First-principles data

We ran r²SCAN + T-matrix and Boltzmann transport on Al on C's site in 3C-SiC (space group F-43m) (charge +3, 2 unpaired electrons, Al relaxed off the site, like an interstitial beside a vacancy, no free-carrier scattering, 1e20 defects/cm³) (remark: this method missed its lab check on dopants that give free carriers; the defect's scattering is probably a little low; leaves out scattering by the defect's spin or reorientation) and found that its mean phonon-defect scattering rate at 2 THz (force-constant perturbation only) is 0.94 ns⁻¹, its mean phonon-defect scattering rate at 3 THz (force-constant perturbation only) is 6.6 ns⁻¹, its mean phonon-defect scattering rate at 4 THz (force-constant perturbation only) is 39 ns⁻¹, its mean phonon-defect scattering rate at 6 THz (force-constant perturbation only) is 360 ns⁻¹, its mean phonon-defect scattering rate at 8 THz (force-constant perturbation only) is 180 ns⁻¹ and its mean phonon-defect scattering rate at 12 THz (force-constant perturbation only) is 170 ns⁻¹.